According to ωB97M-V/SMD//B3LYP-D4, the second transition state in the aqueous cleavage of the Si-P bond of SiH2(OH)-PH2 (a cluster model of phosphorus-doped silicon) by water (helped by H3PO4) (3 further explicit waters, etchant at 1 mol/L, associative path; at this point: Si-O forms) has a Si-P Wiberg bond order (bond to the leaving group) of 0.78, an intrinsic atomic orbital charge on the central Si of 1.07 e, an intrinsic atomic orbital charge on the leaving P of 0.40 e and a Si-O Wiberg bond order (forming bond) of 0.03.
According to r2SCAN meta-GGA, Cu interstitial at the Ga core of the perfect 60° dislocation in As1 Ga1 (#216) (Burgers vector 1/2⟨110⟩, line along ⟨110⟩, glide plane (111), core structure: glide set, with a 5/7 ring and a single period, one defect per 16.0 Å of line) (remark: this method missed its lab check in Si; includes the potential of a charged line, which depends on the cell) has a binding energy to the dislocation (positive if they attract, Fermi level at mid-gap, charge -1 at the core and +1 in the bulk) of 0.60 eV and a binding energy to the dislocation (positive if they attract, charge +1) of 0.36 eV.
At the ωB97M(2) with measured sublimation enthalpies and rev-vdW-DF2's formation energy of the solid level, the reaction 1/2 [ScBr3]2(g) + 4 SiCl4(g) + 7/2 H2(g) → ScSi(s) + 3 SiBrCl3(g) + 7 HCl(g) (remark: the same calculation in ωB97M-V missed its lab check) shows a reaction enthalpy at 298 K of 6.63 eV.
At the r2SCAN+rVV10//rev-vdW-DF2 level, adsorbed SiCl2F2 on Co/Si-terminated CoSi2(110) (remark: the same calculation in rev-vdW-DF2 missed its lab check on binding energies) shows a harmonic free energy of adsorption at 10 Pa (200 °C) of 0.78 eV, a harmonic free energy of adsorption at 10 Pa (300 °C) of 1.01 eV and a harmonic free energy of adsorption at 10 Pa (400 °C) of 1.24 eV.
At the r2SCAN meta-GGA level, a C_Al-Y_Al pair in alpha-Al2O3 (charge +2, C1 symmetry) shows a mean distance from C to 3 O neighbours (for the defect's C) of 1.294 Å and a net spin moment of 1 μB.
At the HSE06 on r2SCAN geometries level, an H atom (neighbours Zn at 1.57 Å (which has 3 O), Zn at 1.74 Å (3 O); nearest O at 2.41 and 2.48 Å) at an O vacancy with one H 2.0 Å away (charge 0; as H on metal; the missing O was bonded to 4 Zn; the metals nearest to the vacant site are Zn at 1.9 Å, Zn at 1.9 Å, Zn at 2.3 Å, Zn at 2.4 Å and Zn at 3.4 Å) in amorphous In-Zn mixed oxide with a molar In-to-Zn ratio of 1:5 (remark: a learned potential made the glass; it may ionize in a larger cell; this form is never the stable one in HSE06) shows a net s spin on the atom (in its PAW sphere) of 0.011 electrons.
At the HSE06 hybrid DFT level, an added N atom (bonded to 1 N at 1.09 Å; 4.9 Å into the amorphous InGaZnO4 from the interface) at an O vacancy with 2 N in place of 2 O beside it (charge +6; 4.0 Å into the amorphous InGaZnO4 from the interface) in a stack of a-SiO2 on a-InGaZnO4 (model 2) (remark: one small model of the interface; includes a wider rearrangement of the stack; an unsure alignment; atoms move off their sites; the defect has rebonded away from its first site) shows an intrinsic-atomic-orbital (IAO) charge of N (ground state) of 0.04 e.
At the r2SCAN meta-GGA level, a Ga atom (bonded to 4 O; 3.07 Å from the defect) at an O vacancy holding one H (charge +1; as H on metal; the missing O was bonded to 3 Ga; nearest metals Ga at 2.0 Å, Ga at 2.0 Å, Ga at 2.2 Å, Ga at 3.1 Å and Ga at 3.3 Å) in amorphous form of Ga2O3 (remark: not checked against measurements; a learned potential made the glass; without the cell's charged background, about 0.2 eV higher per unit of positive charge; with the core hole its sign may differ) shows an initial-state Ga 1s binding-energy shift (relative to its element's mean in the defect-free film) of 0.43 eV and an initial-state Ga 1s binding-energy shift (relative to the same atom without the defect) of 0.22 eV.
At the r2SCAN with HSE06 band edges level, Ca_Ti in tetragonal BaTiO3 (remark: the perfect host is probably unstable at 0 K; a further charge may be stable) shows a highest stable charge of 0.00 e and a lowest stable charge of -2 e.
At the PBEsol on r2SCAN geometries level, substitutional potassium on the titanium site in Ti2AlC (P63/mmc, hexagonal) (remark: not checked against measurements) shows a solution energy (against bulk K and bulk Ti) of 6.43 eV.
At the LC-ωPBE-D3(BJ)/SMD//B3LYP-D4 level, water-induced Si–Ge bond scission in aqueous SiH2(GeH3)-GeH3 (a molecular model of SiGe) (no further explicit waters, etchant at 1 mol/L, direct path with no adduct) (remark: this method missed its lab check) shows a Gibbs energy of the reactant complex relative to the separated reactants (25 °C) of 11.5 kJ/mol, a Gibbs energy of the transition state relative to the separated reactants (Si-O forms, Si-Ge breaks and H transfer, 25 °C) of 180.4 kJ/mol and a Gibbs energy of the product complex relative to the separated reactants (25 °C) of -28.7 kJ/mol.
At the r2SCAN meta-GGA level, a pair of substitutional Ag and S atoms on the Cu sublattice of Cu (#225) (108-site supercell, 2.79 Å apart, on lattice sites 2.53 Å apart, sharing no host neighbours) shows a change in the relaxation volume on pairing of 0.4 Å³, a largest displacement of a host atom of 0.11 Å, a Bader charge of Ag of -0.11 e, a shortest Ag-Cu distance of 2.59 Å, a displacement of Ag off the lattice site of 0.01 Å and a Bader charge of S of -0.74 e.
According to r2SCAN meta-GGA, wurtzite Zn0.67Mg0.33O with Na on 8.33% of the cation sites and compensating vacancies on 4.17% of the O sites (stress-free, one quasi-random Zn28Mg16Na4O46 cell) (remark: not checked against measurements) has a lattice constant a of 3.280 Å and a lattice constant c of 5.195 Å.
According to DD-PBE0 on HSE06 geometries, Ag_Ti in tetragonal SrTiO3 (charge -2, spin 1/2, about Ci symmetry, nucleus: Ti with 6 O at 1.84 to 2.01 Å, 3.89 Å from the atom with the most spin, mean of 2 alike) (remark: not checked against measurements; some of the distortion may be the host's own) has a quadrupole coupling eQVzz/h of ⁴⁷Ti of -20.1 MHz.
At the HSE06 ΔSCF on r2SCAN geometries level, an In atom (with a share of the trapped electrons; neighbours O at 2.16, 2.18, 2.19 and 2.27 Å; nearest metal In at 2.83 Å; 2.3 Å from the defect) at an O vacancy holding one H (charge -1; as H on metal; the missing O was bonded to 3 In and 1 Zn; nearest metals In at 1.9 Å, Zn at 2.2 Å, In at 2.3 Å, In at 2.5 Å and Ga at 3.2 Å) in amorphous phase of In-Ga-Zn-O with 4:1:1 cation stoichiometry (remark: not checked against measurements; a learned potential made the glass; it may ionize in a larger cell; metals trap two of the electrons, and in HSE06 such forms are almost never as stable as charge +1; without the cell's charged background, about 0.2 eV higher per unit of positive charge) shows a core-level In 3d binding-energy shift (relative to its element's mean in the defect-free film) of -0.66 eV.
At the transition-state theory on rev-vdW-DF2//r2SCAN+rVV10 level, the reaction O-TaCl4* + AlHMe2 → O-TaHCl3* + AlMe2Cl (ligand swap with a co-reactant; following O-H* + TaCl5 → O-TaCl4* + HCl; the grafted Ta is bonded to one O and one OH of the surface) on OH-terminated α-cristobalite SiO2(101), 4.9 single SiOH/nm² (1.63 nm² cell) (remark: not checked against measurements; the products lie above the transition state; the saddle may be that of another motion) shows a log10 of the rate of crossing the barrier in s⁻¹ (from the gas at 1 Torr, per free site, 400 °C) of 4.6, a log10 of the rate constant of crossing the barrier in s⁻¹ (from the adsorbed state, 100 °C) of 5.7, a log10 of the rate constant of crossing the barrier in s⁻¹ (from the adsorbed state, 200 °C) of 7.2, a log10 of the rate constant of crossing the barrier in s⁻¹ (from the adsorbed state, 300 °C) of 8.2 and a log10 of the rate constant of crossing the barrier in s⁻¹ (from the adsorbed state, 400 °C) of 8.9.
At the r2SCAN+rVV10 level, the reaction GeH4(g) + NH2* → NH(GeH3)* + H2(g) (exchange with a surface group; the two bonds swap partners) at a surface Ga atom on otherwise clean (10-10)-oriented GaN surface (a neighbouring N bears H, 1.32 nm² cell) shows a length of the new Ge-N bond in the product of 1.80 Å.
According to PBEsol with a finer k-mesh on r2SCAN+rVV10 geometries, an orthorhombic (Pca2_1) Hf0.5Zr0.5O2(001) ferroelectric capacitor with Mo(110) electrodes at zero bias (8 cation planes thick, ordered alloy, bcc Mo strained to fit the film, single domain, polarization counted from cubic fluorite, with Ge in place of all the outermost cations at its top interface, polarized toward the top interface) (remark: the same calculation in HSE06 missed its lab check; an interface reacted) has an electron barrier (interface that the polarization points away from) of 1.30 eV, an electron barrier (interface that the polarization points toward) of 0.89 eV, a hole barrier (interface that the polarization points away from) of 2.71 eV and a hole barrier (interface that the polarization points toward) of 3.12 eV.
At the HSE06 hybrid DFT level, N_O + H near the interface of amorphous Al2O3 on amorphous In3GaZn2O8 (2.4 Å into the amorphous In3GaZn2O8 from interface 1) (remark: one site in one model) shows a net spin moment (charge state +3) of 1 μB and a largest Hirshfeld spin of one atom, on N (charge state +3) of 0.60 μB.
At the r2SCAN+rVV10 level, a C atom (in C5H5; bonded to H and 2 C, and to 2 Ta of the surface; one of 4 alike) of the adsorbed product of the step RuCp2 → Ru(C5H5)* + C5H5* on bare Ta(110) (coverage 0.81 per nm²) (remark: the product may have lower forms) shows a bond length C-H of 1.09 Å, a shortest bond length C-C of 1.52 Å, a longest bond length C-C of 1.53 Å, a shortest bond length C-Ta (to the surface) of 2.32 Å, a longest bond length C-Ta (to the surface) of 2.42 Å and a height above the adsorbate-free surface's top heavy atom of 2.0 Å.
According to RPBE ΔSCF on r2SCAN+rVV10 geometries, a C atom (in C4H10O3P; bonded to 2 H and 2 C; one of 2 alike) of reacted BuPO3H2 (split into C4H10O3P (on Ti) and H (on Ti)) on clean TiN(100) surface (coverage 0.56 per nm²) (remark: not checked against measurements; other products may be lower; the hole is probably overscreened in this small cell; a charge-transfer final state, so the main line may lie higher) has a core-level C 1s binding-energy shift (relative to C bonded to 2 H and 2 C in gaseous BuPO3H2, a mean over 2 such atoms, after adding the adsorbate-free surface's work function) of -1.91 eV.
At the r2SCAN meta-GGA level, Gd–Ti co-doped polar o-phase Hf0.5Zr0.5O2 (Pca2_1) with Gd on 6.25% and Ti on 3.12% of cation sites, compensated by vacancies on 1.56% of O sites (stress-free, one quasi-random Zr15Hf14Gd2TiO63 cell) shows a mean static permittivity (at fixed strain) of 25.9, a static permittivity along the long axis a (at fixed strain) of 21.2, a static permittivity along b (at fixed strain) of 26.6 and a static permittivity along the polar axis c (at fixed strain) of 30.1.
According to LAK ΔSCF on r2SCAN geometries, an O atom (neighbours Ga at 1.88 Å (which has 4 O), In at 2.18 Å (5 O), In at 2.19 Å (6 O), In at 2.22 Å (5 O); 3.11 Å from the defect) at interstitial H (charge -1; as H on metal; nearest metals In at 1.9 Å, In at 2.3 Å, Ga at 3.0 Å, Ga at 3.1 Å and In at 3.2 Å) in amorphous In-Ga mixed oxide with a molar In-to-Ga ratio of 2:1 (remark: not checked against measurements; a learned potential made the glass; usually not the lowest form at this charge; without the cell's charged background, about 0.2 eV higher per unit of positive charge) has a core-level O 1s binding-energy shift (relative to its element's mean in the defect-free film) of 0.47 eV.
At the TASK on r2SCAN geometries level, anatase TiO2 (I41/amd) with F/(F+O) = 0.781% (4.6×10²⁰ cm⁻³) (periodic array of neutral dopants, at the undoped r2SCAN lattice, no spin-orbit coupling) (remark: not checked against measurements) shows a Fermi level above the conduction band edge (undoped host with as many electrons in rigid bands) of 0.202 eV and a density of states at the Fermi level (undoped host with as many electrons in rigid bands) of 3.8e+21 per eV per cm³.
At the DFT-LDA level, sphalerite-structure AlN:(B,Lu) with 16.7 at.% B and 16.7 at.% Lu relative to all cations (stress-free, one quasi-random Al32B8Lu8N48 cell) (remark: not checked against measurements) shows a lattice constant a of 4.360 Å.
At the r2SCAN meta-GGA level, an O atom (bonded to 2 In and 2 Ga; 2.52 Å from the defect) at an O vacancy holding one H (charge +1; as H on metal; the missing O was bonded to 3 In and 1 Ga; nearest metals In at 2.1 Å, Ga at 2.2 Å, In at 2.2 Å, In at 2.5 Å and In at 3.4 Å) in amorphous In-Ga mixed oxide with a molar In-to-Ga ratio of 3:1 (remark: such values missed their lab check; a learned potential made the glass) shows a quadrupole coupling C_Q of ¹⁷O of 1.80 MHz and a field-gradient asymmetry η of 0.77.
According to r2SCAN+rVV10, Zr-doped layered hexagonal Al0.75Sc0.25N with charge-compensating cation vacancies (Zr on 6.25%, vacancies on 2.08% of cation sites), layers held flat (clamped to the wurtzite phase's (0001) plane at +2% biaxial strain, one quasi-random Al32Sc12Zr3N48 cell) has an effective coordination number of N of 4.0 and a mean bond length of N of 1.958 Å.
At the r2SCAN+rVV10 level, a single O2 molecule on suspended 1H-MoS2 monolayer with two V_S, upper and lower face, at the nearest possible sites (dissociated and chemisorbed) (remark: one such state, which may not be the lowest) shows a calculated gap between the filled and empty levels at Γ (in a periodic sheet of 79 atoms) of 1.64 eV.
According to HSE06-D3(BJ)//r2SCAN+rVV10 with a ωB97M-V cluster correction, the etch step (*C)Si(OH)3 + H2O(g) → *CH + Si(OH)4(g) (H2O breaking the last Si-C back bond; once the site has reacted with 2 H2O) on 4H-SiC(0001), with one H on each top Si atom (0.98 nm² cell) (remark: r2SCAN+rVV10 missed its lab check on barriers; on the hexagonally stacked one of this polytype's two terraces) has an activation barrier (from the adsorbed state) of 1.63 eV and a transition-state energy (relative to the separated reactants) of 1.10 eV.
According to ωB97M-V//ωB97X-D3(BJ), the post-reactive complex for NbH3Cl2 + AlH3 → NbH4Cl + AlH2Cl (ligand exchange, gas phase) (singlet) (remark: not checked against measurements) has an enthalpy at 298 K relative to the separated reactants of -135.2 kJ/mol.
At the r2SCAN+rVV10 level, the band of the Ru-O stretch of O bonded to Ru and W (one mode per cell) at the reacting site after the step WF6 → WF5* + F* on Ru(0001) with 0.25 ML of O in hcp hollows, (2×2) (1.0 nm² cell) (remark: not checked against measurements; the product may have lower forms) shows an infrared intensity (per cell, field normal to the surface) of 3.5 km/mol.
According to PBE0-D3(BJ)/SMD//B3LYP-D4, HF2⁻-mediated Zr–O bond scission in the ZrO2 model cluster Zr(OH)3-OZr(OH)3 in water (2 further explicit waters, etchant at 1 mol/L, a path on which the metal first binds the new group) (remark: this method missed its lab check; the metal has fewer neighbors than in many solids, so may react far more easily than its film; the metal may hold too few waters; ωB97M-V's barriers on metals are below measured ones; forms with a further bridge, which can be much lower, were left out) has a Gibbs energy barrier at 25 °C (largest rise from the reactants or any minimum reached first) of 52.2 kJ/mol and a log10 of the Eyring rate per bond in s⁻¹ (25 °C, 1 mol/L of etchant) of 3.6.